Relaxed structures from a DFT study of interstitial H near the interface of HfO2/SiO2 on Si(001)

They can include metastable forms and reference structures, such as a clean host or a free molecule. Learned potentials proposed many of the starting structures, and made any amorphous part.

A periodic cell (H5Hf33O130Si122, net moment 1 μB), relaxed in HSE06:
290
Lattice="10.8885 0 0 0 10.8885 0 1.0762 -0.3654 37.9438" pbc="T T T"
O 2.857 2.726 0.166
O 8.316 8.113 0.222
Si 4.033 3.85 0.297
Si 9.461 9.264 0.275
Si 1.596 1.73 0.431
Si 2.001 7.05 0.379
Si 4.098 9.389 0.428
Si 7.198 6.973 0.504
Si 7.506 1.798 0.582
Si 9.173 3.572 0.625
Si 0.239 8.144 1.548
Si 2.824 0.051 1.624
Si 8.479 0.015 1.718
Si 5.67 2.779 1.663
Si 3.024 5.461 1.72
Si 5.628 8.194 1.746
Si 8.301 5.384 1.805
Si 0.098 2.761 1.86
Si 4.266 1.378 2.981
Si 9.78 6.793 2.998
Si 1.524 9.53 3
Si 7.028 9.572 3.047
Si 1.556 4.159 3.069
Si 4.337 6.801 3.127
Si 9.778 1.291 3.194
Si 6.92 4.104 3.162
Si 5.623 0.025 4.38
Si 2.92 2.739 4.372
Si 8.343 2.704 4.433
Si 0.207 5.488 4.436
Si 2.906 8.188 4.38
Si 8.397 8.164 4.364
Si 5.636 5.466 4.532
Si 0.25 10.833 4.491
Si 1.598 1.371 5.78
Si 6.973 1.362 5.773
Si 4.241 4.08 5.795
Si 9.725 4.089 5.766
Si 1.56 6.845 5.773
Si 7.05 6.835 5.797
Si 4.277 9.541 5.755
Si 9.726 9.496 5.788
Si 2.942 0.016 7.147
Si 8.353 -0.004 7.101
Si 0.204 2.726 7.12
Si 5.626 2.728 7.125
Si 2.9 5.472 7.123
Si 5.652 8.189 7.126
Si 8.383 5.447 7.151
Si 11.085 8.157 7.151
Si 4.304 1.377 8.508
Si 9.705 1.36 8.462
Si 1.55 4.114 8.474
Si 6.987 4.081 8.482
Si 4.283 6.808 8.479
Si 9.734 6.806 8.521
Si 1.559 9.527 8.484
Si 7.018 9.546 8.487
Si 5.683 0.022 9.848
Si 11.043 -0.025 9.81
Si 8.332 2.705 9.834
Si 2.942 2.784 9.814
Si 5.636 5.443 9.843
Si 2.939 8.18 9.84
Si 11.087 5.44 9.864
Si 8.355 8.175 9.857
Si 1.548 1.38 11.047
Si 4.302 4.102 11.25
Si 9.668 4.087 11.171
Si 1.571 6.819 11.196
Si 6.976 6.815 11.199
Si 4.345 9.534 11.178
Si 9.691 9.534 11.245
Si 7.012 1.355 11.267
Si 2.959 0.09 12.37
Si 11.04 2.652 12.399
Si 5.66 2.725 12.633
Si 2.95 5.511 12.578
Si 8.328 5.466 12.55
Si 5.669 8.177 12.61
Si 11.092 8.169 12.554
Si 8.311 -0.046 12.673
Si 1.505 4.039 13.672
Si 1.66 9.606 13.701
Si 4.261 1.311 13.91
Si 9.766 1.322 13.895
Si 9.714 6.819 13.916
Si 7.001 4.12 13.991
Si 4.243 6.909 14.02
Si 6.986 9.475 14.134
Si 2.594 2.518 15.03
Si 10.914 5.174 15.04
Si 0.544 0.18 15.113
Si 8.704 2.963 15.156
Si 3.263 8.764 15.174
Si 5.073 10.393 15.207
Si 5.842 5.755 15.283
Si 8.22 7.846 15.453
O 1.546 1.385 15.569
O 9.82 4.077 15.636
O 7.04 6.762 15.737
H 0.809 5.788 16.133
O 2.998 3.361 16.358
O 8.139 2.194 16.482
O 11.172 10.225 16.497
H 5.344 -0.073 16.611
O 2.462 8.629 16.63
O 5.12 5.37 16.69
O 8.871 8.097 16.949
Si 1.259 9.346 17.469
Si 2.547 3.404 17.909
O 6.432 3.501 17.911
Si 7.837 2.699 17.987
O 9.998 5.926 17.98
O 1.033 4.005 18.061
Si 5.291 4.627 18.101
Si 9.764 7.515 18.185
O 11.205 8.246 18.18
O 2.625 1.91 18.488
O 9.189 3.482 18.458
O 3.793 4.21 18.595
Si 10.461 4.504 18.625
O 1.94 10.264 18.608
O 7.481 1.468 18.944
O 5.922 5.558 19.268
Si 2.034 0.761 19.433
O 9.028 7.767 19.637
O 11.426 1.26 19.838
O 6.659 10.05 19.949
Si 7.53 0.512 20.232
O 10.662 4.731 20.199
O 9.124 0.225 20.448
O 2.929 0.575 20.756
Si 6.342 5.173 20.785
Si 10.391 1.016 21.027
O 7.77 4.498 21.074
Si 9.155 7.981 21.243
Hf 5.936 8.779 21.261
O 5.22 4.155 21.398
O 6.335 6.626 21.509
O 7.054 1.176 21.616
O 3.14 5.738 21.608
O 4.081 8.178 21.605
O 10.271 8.958 21.715
Hf 9.659 4.444 21.807
O 10.019 2.393 21.873
O 7.791 8.522 22.038
O 2.779 3.123 22.055
Si 3.796 4.351 22.092
O 9.273 6.554 22.067
O 1.516 7.746 22.105
O 11.103 0.287 22.293
Si 2.98 7.208 22.26
O 5.367 10.216 22.562
Hf 3.105 1.036 22.652
O 11.227 4.794 23.114
Hf 0.704 9.25 23.137
Hf 7.533 6.648 23.327
O 2.633 9.979 23.275
Hf 6.555 0.817 23.501
O 4.821 1.877 23.508
O 1.607 1.804 23.712
O 3.788 4.549 23.76
Hf 10.434 1.537 23.925
O 8.818 4.849 23.938
O 6.44 5.022 23.877
O 3.336 7.216 23.927
O 8.396 1.958 23.991
O 5.814 7.598 24.027
Hf 1.788 3.821 24.133
Hf 4.433 9.233 24.192
Hf 10.393 6.034 24.696
O 11.425 7.847 24.658
O 10.667 10.63 24.734
O 8.68 7.417 24.798
Hf 4.891 5.889 24.875
O 6.299 10.122 24.853
Hf 7.464 3.573 24.998
O 3.817 0.254 25.172
O 10.989 3.043 25.231
O 1.356 5.485 25.385
O 6.504 1.701 25.462
Hf 4.479 2.22 25.665
O 2.673 3.059 25.86
O 5.549 4.042 25.961
Hf 2.087 7.31 26.03
O 3.648 8.69 26.01
O 6.505 6.442 26.375
O 3.712 6.029 26.474
O 9.861 6.042 26.603
O 8.643 9.794 26.577
Hf 6.674 -0.249 26.765
H 6.064 7.206 26.8
Hf 8.438 7.703 26.819
Hf 10.559 10.464 26.804
O 1.543 0.785 26.921
O 7.96 3.815 26.878
O 1.298 9.135 26.913
Hf 3.122 10.427 26.982
O 9.977 1.486 27.059
Hf 0.96 2.703 27.154
O 4.642 1.161 27.397
O 6.667 8.691 27.577
Hf 6.504 4.907 27.955
O 7.241 1.184 28.143
O 1.9 6.881 28.065
O 10.02 7.954 28.056
O 10.383 3.923 28.194
O 2.256 3.79 28.318
Hf 8.865 2.506 28.363
Hf 3.383 5.484 28.498
O 8.053 6.177 28.504
O 4.9 3.801 28.587
Hf 9.988 5.86 28.75
O 5.214 6.475 28.802
O 2.796 9.688 28.95
O 10.647 10.343 28.886
Hf 0.865 8.535 29.014
Hf 5.58 1.91 29.186
O 0.92 1.898 29.396
O 7.305 3.508 29.394
Hf 5.775 8.408 29.388
O 5.421 10.537 29.623
O 3.735 1.531 29.943
O 11.072 6.954 30.135
O 9.244 1.883 30.248
Hf 2.361 3 30.21
O 2.87 5.151 30.373
O 7.367 8.228 30.396
Hf 10.896 0.504 30.596
Hf 3.63 10.405 30.572
O 9.558 4.656 30.767
O 4.466 8.541 30.945
O 0.894 9.381 30.917
O 5.87 2.522 31.25
Hf 7.933 3.258 31.402
O 1.945 0.855 31.627
O 1.079 3.707 31.685
Si 10.597 4.511 31.986
Si 7.713 8.43 31.957
O 3.531 3.428 32.055
O 7.085 4.944 32.093
O 9.173 7.871 32.21
Hf 11.16 7.879 32.158
O 9.88 0.131 32.289
O 2.416 7.242 32.27
O 7.469 9.978 32.328
Si 4.839 2.624 32.512
Hf 2.53 5.216 32.466
O 7.824 1.735 32.645
O 11.252 5.83 32.631
O 3.223 9.863 32.732
O 6.522 7.61 32.79
Si 8.413 0.272 32.937
O 4.246 1.147 32.878
Si 2.741 0.495 33.016
O 4.745 5.974 32.957
Hf 4.073 7.977 32.985
O 9.789 3.607 33.098
Si 6.393 5.957 33.108
O 5.429 3.322 33.861
O 11.184 8.726 33.951
O 1.921 0.797 34.334
O 2.448 5.231 34.426
O 7.195 5.843 34.523
O 8.261 0.084 34.557
Si 9.994 3.448 34.757
O 3.429 7.638 34.839
O 11.516 2.896 35.109
O 8.803 2.513 35.275
O 9.634 4.915 35.314
O 9.264 7.463 35.266
O 3.488 2.538 35.351
Si 5.112 2.8 35.388
Si 10.755 8.144 35.381
O 6.205 1.583 35.526
Si 1.958 1.963 35.469
Si 8.486 6.064 35.494
Si 2.452 6.475 35.452
Si 7.815 1.256 35.572
O 11.836 7.001 35.744
O 5.433 3.796 36.639
O 10.798 9.22 36.626
O 1.869 1.264 36.926
O 2.87 5.901 36.915
O 7.856 6.003 36.989
O 8.147 0.798 37.074
H 10.725 3.625 37.237
H 5.82 9.594 37.16
O 4.088 7.895 37.906

A periodic cell (H5Hf33O130Si122, charge -1), relaxed in HSE06:
290
Lattice="10.8885 0 0 0 10.8885 0 1.0762 -0.3654 37.9438" pbc="T T T"
O 2.85 2.727 0.209
Si 4.027 3.853 0.307
O 8.308 8.114 0.255
Si 9.452 9.265 0.275
Si 1.996 7.054 0.375
Si 4.098 9.396 0.439
Si 1.588 1.73 0.452
Si 7.186 6.973 0.513
Si 7.499 1.794 0.58
Si 9.168 3.571 0.636
Si 0.235 8.146 1.548
Si 2.821 0.053 1.639
Si 8.476 0.018 1.723
Si 5.668 2.78 1.669
Si 3.016 5.467 1.725
Si 8.294 5.383 1.813
Si 5.623 8.197 1.761
Si 0.09 2.762 1.879
Si 4.266 1.379 2.99
Si 9.777 6.794 3.001
Si 1.519 9.527 3.007
Si 1.552 4.163 3.077
Si 4.33 6.802 3.136
Si 7.026 9.575 3.055
Si 9.771 1.29 3.206
Si 6.916 4.102 3.171
Si 5.621 0.026 4.389
Si 2.918 2.741 4.379
Si 8.338 2.704 4.444
Si 0.203 5.49 4.443
Si 2.901 8.188 4.389
Si 8.396 8.165 4.37
Si 5.632 5.466 4.539
Si 0.247 10.832 4.498
Si 1.597 1.371 5.785
Si 6.971 1.362 5.784
Si 4.239 4.08 5.803
Si 9.723 4.089 5.772
Si 1.557 6.845 5.782
Si 7.048 6.835 5.802
Si 4.275 9.541 5.762
Si 9.725 9.495 5.796
Si 8.352 -0.005 7.108
Si 0.203 2.725 7.125
Si 5.624 2.728 7.134
Si 2.898 5.472 7.13
Si 5.651 8.188 7.131
Si 2.941 0.016 7.153
Si 8.382 5.447 7.157
Si 11.083 8.157 7.16
Si 4.303 1.375 8.516
Si 9.706 1.359 8.468
Si 1.551 4.113 8.48
Si 6.987 4.08 8.488
Si 4.284 6.807 8.484
Si 9.734 6.804 8.528
Si 1.56 9.527 8.49
Si 7.019 9.543 8.493
Si 11.044 -0.025 9.816
Si 8.333 2.705 9.839
Si 2.944 2.783 9.821
Si 5.638 5.443 9.849
Si 2.941 8.18 9.845
Si 5.685 0.02 9.854
Si 11.088 5.439 9.871
Si 8.356 8.172 9.864
Si 1.55 1.379 11.051
Si 9.669 4.085 11.177
Si 1.574 6.817 11.2
Si 6.979 6.812 11.208
Si 4.35 9.531 11.184
Si 9.693 9.532 11.25
Si 7.014 1.353 11.272
Si 4.305 4.1 11.256
Si 2.964 0.089 12.372
Si 11.041 2.65 12.402
Si 5.664 2.724 12.639
Si 2.954 5.512 12.582
Si 8.331 5.462 12.56
Si 5.674 8.174 12.618
Si 11.096 8.168 12.557
Si 8.315 -0.048 12.677
Si 1.508 4.038 13.67
Si 1.667 9.604 13.701
Si 4.265 1.31 13.912
Si 9.771 1.319 13.897
Si 9.72 6.817 13.921
Si 7.005 4.114 14.003
Si 4.251 6.904 14.027
Si 6.994 9.472 14.141
Si 2.6 2.521 15.028
Si 10.92 5.171 15.044
Si 0.551 0.177 15.113
Si 8.709 2.952 15.167
Si 3.271 8.762 15.173
Si 5.08 10.391 15.209
Si 5.848 5.749 15.297
Si 8.232 7.844 15.463
O 1.55 1.387 15.558
O 9.824 4.072 15.625
O 7.048 6.762 15.729
H 0.818 5.788 16.132
O 3.004 3.376 16.344
O 8.154 2.176 16.487
O 11.182 10.218 16.491
H 5.349 -0.073 16.612
O 2.471 8.626 16.622
O 5.133 5.371 16.702
O 8.884 8.09 16.953
Si 1.27 9.343 17.471
Si 2.556 3.405 17.902
O 6.445 3.489 17.886
Si 7.851 2.69 17.998
O 1.045 4.011 18.043
O 10.011 5.92 17.977
Si 5.31 4.616 18.114
Si 9.778 7.507 18.197
O 11.221 8.235 18.166
O 2.623 1.9 18.445
O 9.207 3.48 18.438
O 3.808 4.196 18.588
Si 10.475 4.5 18.634
O 1.951 10.265 18.597
O 7.499 1.467 18.958
O 5.948 5.538 19.273
Si 2.045 0.767 19.422
O 9.055 7.771 19.64
O 11.438 1.264 19.824
O 6.688 10.046 19.955
O 10.687 4.715 20.2
Si 7.553 0.507 20.253
O 9.15 0.219 20.447
O 2.958 0.599 20.726
Si 6.382 5.159 20.797
Si 10.418 1.008 21.032
O 7.81 4.471 21.04
Si 9.197 7.974 21.255
Hf 5.983 8.771 21.285
O 5.258 4.145 21.406
O 6.397 6.62 21.5
O 4.126 8.17 21.547
O 7.082 1.174 21.632
O 3.202 5.74 21.628
O 10.331 8.938 21.705
Hf 9.682 4.433 21.824
O 10.042 2.383 21.873
O 9.306 6.535 22.047
O 7.845 8.521 22.047
O 2.826 3.15 22.085
O 1.583 7.75 22.113
Si 3.861 4.369 22.152
O 11.152 0.283 22.28
Si 3.05 7.214 22.27
Hf 3.116 1.057 22.634
O 5.419 10.192 22.582
O 11.259 4.781 23.111
Hf 0.756 9.246 23.143
Hf 7.571 6.63 23.342
O 2.683 10.001 23.275
Hf 6.567 0.814 23.525
O 4.821 1.841 23.498
O 1.632 1.813 23.709
O 3.839 4.577 23.807
O 6.456 4.992 23.821
Hf 10.464 1.545 23.935
O 8.845 4.841 23.927
O 3.418 7.247 23.925
O 8.419 1.952 24.006
O 5.888 7.61 24.032
Hf 1.841 3.833 24.145
Hf 4.461 9.235 24.224
Hf 10.435 6.026 24.686
O 11.485 7.846 24.663
O 10.732 10.631 24.715
O 8.776 7.419 24.754
O 6.326 10.104 24.881
Hf 7.475 3.583 25.016
Hf 5.026 5.915 24.972
O 3.882 0.227 25.235
O 11.01 3.042 25.235
O 1.396 5.486 25.377
O 6.513 1.687 25.465
Hf 4.487 2.218 25.701
O 2.672 3.054 25.865
O 5.56 4.011 25.944
Hf 2.129 7.296 26.05
O 3.654 8.684 26.014
O 6.728 6.27 26.297
O 3.736 6.006 26.493
O 8.715 9.766 26.458
O 9.88 5.964 26.583
Hf 8.406 7.565 26.779
Hf 10.611 10.443 26.785
Hf 6.866 10.53 26.767
O 1.546 0.771 26.919
O 7.97 3.746 26.902
O 1.336 9.125 26.94
O 9.975 1.454 27.046
Hf 3.153 10.427 27.025
Hf 0.969 2.688 27.159
O 4.466 1.324 27.482
H 5.061 9.908 27.477
O 6.904 8.696 27.677
Hf 6.535 4.985 27.896
O 10.041 7.892 28.03
O 7.211 1.133 28.111
O 1.909 6.868 28.077
O 10.383 3.876 28.214
O 2.241 3.795 28.334
Hf 8.852 2.472 28.352
Hf 3.429 5.476 28.518
O 8.106 6.115 28.546
O 4.913 3.881 28.581
Hf 10.033 5.83 28.738
O 5.208 6.548 28.797
O 10.63 10.319 28.87
Hf 0.854 8.513 29.012
O 2.801 9.711 29.001
Hf 5.552 1.932 29.174
Hf 5.73 8.482 29.316
O 0.918 1.87 29.407
O 7.283 3.44 29.394
O 5.428 -0.251 29.751
O 3.724 1.586 30.017
O 9.229 1.846 30.25
Hf 2.329 3.011 30.221
O 11.078 6.928 30.152
O 2.865 5.151 30.394
O 7.276 8.231 30.396
Hf 10.869 0.485 30.588
Hf 3.637 10.449 30.618
O 9.534 4.626 30.795
O 11.726 9.367 30.919
O 4.464 8.572 30.963
O 5.837 2.552 31.274
Hf 7.894 3.248 31.376
O 1.907 0.842 31.663
O 1.054 3.715 31.702
Si 7.663 8.432 31.939
Si 10.567 4.503 32.015
O 3.485 3.433 32.102
O 7.08 4.941 32.114
Hf 11.114 7.87 32.145
O 9.129 7.875 32.185
O 9.863 0.121 32.302
O 2.388 7.247 32.274
O 7.441 9.978 32.339
Si 4.802 2.631 32.524
Hf 2.495 5.224 32.465
O 7.81 1.739 32.653
O 11.213 5.829 32.658
O 6.499 7.61 32.811
O 3.202 9.864 32.776
Si 8.393 0.272 32.932
O 4.212 1.155 32.91
Si 2.708 0.491 33.044
O 4.727 5.968 32.967
Hf 4.062 7.977 32.954
O 9.793 3.597 33.147
Si 6.374 5.956 33.113
O 5.405 3.32 33.882
O 11.153 8.717 33.954
O 1.899 0.797 34.372
O 2.425 5.234 34.438
O 7.176 5.841 34.539
O 8.243 0.087 34.562
Si 9.982 3.447 34.788
O 3.424 7.647 34.843
O 11.502 2.9 35.167
O 8.796 2.511 35.321
O 9.25 7.457 35.294
O 3.474 2.535 35.4
Si 5.097 2.799 35.399
O 9.614 4.909 35.362
Si 2.449 6.489 35.444
Si 10.742 8.139 35.382
Si 1.943 1.963 35.496
Si 8.464 6.06 35.505
Si 7.802 1.252 35.578
O 6.192 1.585 35.557
O 11.833 7.015 35.773
O 10.775 9.222 36.633
O 5.421 3.795 36.657
O 2.87 5.91 36.916
O 1.857 1.259 36.959
O 7.831 6.012 37.006
O 8.131 0.782 37.087
H 5.823 9.604 37.176
H 10.739 3.638 37.262
O 4.086 7.903 37.926

A periodic cell (H5Hf33O130Si122, charge -1), relaxed in HSE06:
290
Lattice="10.8885 0 0 0 10.8885 0 1.0762 -0.3654 37.9438" pbc="T T T"
O 2.865 2.707 0.191
O 8.321 8.087 0.248
Si 4.044 3.83 0.292
Si 9.465 9.238 0.265
Si 1.602 1.71 0.429
Si 2.004 7.027 0.372
Si 4.107 9.366 0.432
Si 7.515 1.766 0.541
Si 7.201 6.945 0.51
Si 9.18 3.55 0.617
Si 0.247 8.123 1.546
Si 2.831 0.031 1.625
Si 5.686 2.751 1.647
Si 8.486 -0.003 1.705
Si 3.032 5.441 1.717
Si 8.31 5.357 1.808
Si 5.635 8.172 1.754
Si 0.103 2.739 1.86
Si 4.28 1.358 2.977
Si 9.789 6.772 2.998
Si 1.53 9.508 3.002
Si 7.039 9.555 3.045
Si 1.564 4.138 3.068
Si 4.341 6.78 3.131
Si 9.781 1.27 3.191
Si 6.928 4.074 3.16
Si 5.635 0.007 4.382
Si 2.933 2.72 4.371
Si 8.352 2.683 4.439
Si 0.219 5.469 4.438
Si 8.408 8.146 4.364
Si 2.914 8.169 4.386
Si 5.646 5.443 4.531
Si 0.257 10.815 4.491
Si 6.983 1.343 5.781
Si 1.609 1.354 5.781
Si 4.251 4.062 5.8
Si 9.737 4.071 5.77
Si 1.57 6.826 5.781
Si 7.061 6.816 5.797
Si 4.289 9.524 5.759
Si 9.736 9.477 5.793
Si 8.365 -0.022 7.11
Si 0.218 2.71 7.125
Si 5.639 2.712 7.134
Si 2.912 5.454 7.131
Si 5.666 8.172 7.13
Si 2.954 0.002 7.152
Si 8.396 5.431 7.156
Si 0.207 8.141 7.16
Si 9.72 1.344 8.469
Si 4.315 1.365 8.518
Si 1.563 4.098 8.487
Si 7.002 4.066 8.49
Si 4.297 6.793 8.484
Si 9.746 6.79 8.532
Si 1.573 9.513 8.491
Si 7.029 9.529 8.499
Si 11.06 -0.036 9.82
Si 8.352 2.692 9.843
Si 2.956 2.77 9.832
Si 2.955 8.167 9.847
Si 5.696 0.011 9.86
Si 5.651 5.431 9.851
Si 11.1 5.426 9.879
Si 8.37 8.161 9.872
Si 1.562 1.365 11.067
Si 9.686 4.068 11.19
Si 1.589 6.809 11.207
Si 6.989 6.8 11.214
Si 4.355 9.525 11.189
Si 7.03 1.346 11.278
Si 4.32 4.094 11.264
Si 9.71 9.523 11.257
Si 2.968 0.073 12.395
Si 11.062 2.64 12.428
Si 5.681 2.719 12.647
Si 8.339 5.446 12.565
Si 2.971 5.51 12.595
Si 5.683 8.173 12.618
Si 11.115 8.161 12.568
Si 8.334 -0.052 12.684
Si 1.536 4.032 13.694
Si 1.67 9.595 13.742
Si 4.282 1.303 13.917
Si 9.783 1.31 13.924
Si 9.733 6.803 13.915
Si 7.013 4.111 14.023
Si 4.257 6.921 14.037
Si 7.009 9.466 14.138
Si 2.631 2.514 15.056
Si 10.937 5.168 15.05
Si 0.562 0.175 15.158
Si 8.722 2.951 15.188
Si 3.286 8.778 15.22
Si 5.106 10.393 15.219
Si 5.853 5.767 15.299
Si 8.252 7.838 15.451
O 1.568 1.388 15.566
O 9.842 4.071 15.637
O 7.07 6.759 15.741
H 0.839 5.793 16.13
O 3.048 3.314 16.398
O 8.179 2.183 16.519
H 5.388 -0.063 16.616
O 11.225 10.263 16.567
O 5.094 5.428 16.692
O 2.516 8.687 16.691
O 8.931 8.106 16.922
Si 1.31 9.391 17.554
O 6.479 3.59 17.824
Si 7.851 2.749 18.007
Si 2.585 3.388 17.952
O 10.054 5.939 17.952
O 1.067 3.996 18.05
Si 5.31 4.672 18.101
Si 9.806 7.524 18.18
O 11.244 8.263 18.203
O 9.22 3.511 18.461
O 2.667 1.916 18.579
O 3.827 4.223 18.602
Si 10.504 4.522 18.628
O 1.981 10.289 18.713
O 7.407 1.58 18.999
O 5.945 5.599 19.255
Si 2.079 0.787 19.568
O 9.026 7.769 19.599
O 0.57 1.288 19.909
O 6.639 10.13 19.97
O 10.721 4.774 20.188
Si 7.513 0.592 20.269
O 9.116 0.314 20.385
Si 6.38 5.255 20.783
O 2.943 0.639 20.909
O 7.819 4.595 21.044
Si 10.363 1.071 21.052
Si 9.207 8.034 21.2
Hf 5.977 8.874 21.326
O 5.272 4.236 21.412
O 6.38 6.736 21.452
O 10.378 8.995 21.545
O 3.227 5.813 21.634
O 7.087 1.212 21.678
O 4.128 8.276 21.749
Hf 9.708 4.499 21.806
O 10.007 2.461 21.873
O 7.867 8.615 22.013
O 9.333 6.626 22.053
O 1.553 7.773 22.116
O 2.88 3.202 22.192
Si 3.89 4.446 22.192
O 10.968 0.317 22.347
Si 3.016 7.257 22.321
O 5.347 10.337 22.599
Hf 3.209 1.108 22.843
O 11.274 4.803 23.11
Hf 0.699 9.299 23.097
Hf 7.572 6.71 23.294
O 2.593 10.018 23.307
Hf 6.546 0.889 23.581
O 4.935 2.03 23.594
O 1.582 1.847 23.696
O 3.833 4.715 23.829
O 6.46 5.111 23.771
O 8.848 4.89 23.889
Hf 10.438 1.595 23.971
O 8.394 2.023 23.999
O 3.349 7.301 23.993
O 5.865 7.686 23.994
Hf 1.876 3.855 24.162
Hf 4.416 9.271 24.164
O 11.431 7.884 24.609
O 10.644 -0.233 24.734
Hf 10.42 6.064 24.66
O 8.71 7.453 24.767
Hf 7.483 3.65 24.934
O 6.226 10.161 24.905
Hf 5.031 6.002 24.973
O 3.748 0.409 25.11
O 11.044 3.11 25.262
O 1.39 5.538 25.352
O 6.567 1.698 25.577
O 5.606 4.105 25.829
O 2.752 3.048 25.876
Hf 4.622 2.267 26.022
Hf 2.084 7.357 25.963
O 3.663 8.791 26.016
O 6.684 6.281 26.314
O 9.845 6.049 26.547
O 3.724 6.128 26.525
O 8.6 9.733 26.523
O 8.037 3.718 26.817
Hf 8.296 7.557 26.791
Hf 10.494 10.455 26.774
Hf 6.78 10.577 26.797
O 1.478 0.812 26.852
O 1.252 9.141 26.88
Hf 3.006 10.474 26.922
O 9.962 1.485 26.999
Hf 1.007 2.756 27.157
O 4.793 0.63 27.398
O 6.478 8.748 27.609
Hf 6.523 4.798 27.8
O 1.56 6.776 27.927
O 5.115 3.132 27.991
O 9.917 7.968 28.068
O 7.381 1.033 28.197
O 10.429 3.925 28.171
Hf 8.902 2.503 28.337
O 2.347 3.868 28.31
Hf 3.265 5.764 28.519
O 8.095 6.059 28.451
Hf 10.052 5.885 28.673
O 5.309 6.073 28.879
H 3.63 7.68 28.851
O 2.667 9.864 28.921
O 10.607 10.37 28.861
Hf 11.68 8.556 28.973
Hf 5.693 1.666 29.248
O 0.976 1.918 29.34
Hf 5.595 8.125 29.338
O 7.295 3.425 29.379
O 5.409 10.459 29.7
O 3.766 1.533 29.919
O 11.079 6.966 30.134
O 9.307 1.905 30.241
Hf 2.412 3.026 30.168
O 2.924 5.159 30.388
O 7.206 8.046 30.391
Hf 3.608 10.386 30.549
Hf 10.916 0.529 30.566
O 9.552 4.643 30.77
O 11.752 9.383 30.892
O 4.447 8.53 30.994
O 5.864 2.513 31.244
Hf 7.934 3.277 31.357
O 1.948 0.862 31.617
O 1.094 3.717 31.638
Si 7.661 8.392 31.889
Si 10.605 4.498 31.968
O 3.529 3.421 32.062
O 7.083 4.939 32.113
O 9.144 7.876 32.142
Hf 11.129 7.874 32.117
O 7.475 9.966 32.212
O 9.894 0.122 32.257
O 2.395 7.241 32.29
Si 4.837 2.614 32.505
Hf 2.524 5.218 32.452
O 7.839 1.727 32.589
O 11.244 5.822 32.622
O 6.524 7.616 32.846
O 3.193 9.86 32.752
Si 8.408 0.252 32.861
O 4.244 1.144 32.895
Si 2.735 0.496 33.005
O 4.737 5.974 32.964
Hf 4.057 7.983 32.984
O 9.833 3.587 33.103
Si 6.383 5.959 33.118
O 5.432 3.308 33.861
O 11.15 8.698 33.942
O 1.916 0.805 34.327
O 2.445 5.21 34.426
O 8.226 0.055 34.49
O 7.173 5.814 34.546
Si 10.006 3.427 34.746
O 3.418 7.631 34.863
O 11.526 2.894 35.143
O 8.827 2.467 35.255
O 9.615 4.878 35.333
O 9.249 7.43 35.283
O 3.499 2.521 35.376
Si 5.122 2.782 35.378
Si 2.445 6.458 35.442
Si 10.743 8.111 35.367
Si 7.824 1.22 35.527
O 6.216 1.567 35.527
Si 1.966 1.954 35.469
Si 8.47 6.031 35.498
O 11.824 6.975 35.751
O 5.442 3.772 36.642
O 10.787 9.19 36.622
O 1.879 1.243 36.928
O 2.86 5.88 36.916
O 8.166 0.757 37.037
O 7.852 5.975 37.005
H 10.75 3.626 37.244
H 5.832 9.573 37.168
O 4.098 7.871 37.917
